{"compound": "underdense amorphous InGaZnO₄ of density 5.24 g/cm³", "system": "O atom (bonded to 1 In, 2 Ga and 1 Zn at 1.89 to 2.35 Å), defect-free, melt-quenched sample 5", "method": "LAK on r2SCAN geometries", "remark": "such values missed their lab check; a learned potential made the glass", "quadrupole coupling C_Q of ¹⁷O [MHz]": -2.46}